Calculated properties

DFT (r2SCAN) predicts that Mg2Cd4S3Se3 [P3m1] ((0001) in-plane biaxial strain of +1%) (remark: without LO-TO splitting) has a highest optical phonon frequency at Γ of 362 cm^-1.